First-principles data

Crystal & Space group & Theory & Mean atomic volume [Å³ per atom] \\
\hline
Na₃Ca(BO₃)₂ & P3̄m1 & r²SCAN & 12.8 \\